Simulation summary

- PdNiF2 in R-3m: PBEsol frequency of the lowest Γ-point optical mode (negative values denote imaginary frequencies) 49.70 cm⁻¹
- CuTa2O6 in P-1: PBEsol (remark: not the ground state) frequency of the lowest Γ-point optical mode (negative values denote imaginary frequencies) 117.3 cm⁻¹